## Ti3HfSi2Ge2 (Pmmm, #47)
LDA results
remark: doubtful: it includes the strain energy of another functional's geometry
energy of formation: -0.53 eV/atom

## WTiZrSi6 (P2, #3)
r²SCAN results
shortest distance from W to its first shell of neighbours: 2.570 Å
longest distance from W to its first shell of neighbours: 2.795 Å